Simulation summary

Within DFT (PBEsol), a thin (112̄0)-oriented layer of KZnP (roughly 10 angstroms thick, using the ordered phase's crystallographic axes, outermost potassium atoms replaced by cesium) is found to have a valence band maximum below the vacuum level of 3.17 eV. An ultrathin sheet of LiTlCl₄ (No. 12) (2-layer) was studied in optB86b-vdW, where its valence band maximum below the vacuum level equals 8.17 eV. Within HSE03, Cs₂PdHgCl₆(100) surface (No. 139) (3.7 Å thick film) is found to have a valence band maximum below the vacuum level of 6.50 eV. Within HSE06 hybrid DFT, InAl₃AsSb₃(010) surface (No. 8) (8.7 Å thick film) is found to have a valence band maximum below the vacuum level of 5.33 eV.